Simulation summary

Task: estimate the r2SCAN result for lithium cobalt vanadium oxide in Imma, orthorhombic (element: Li).
Answer: energy above hull after full Li removal 56 meV per atom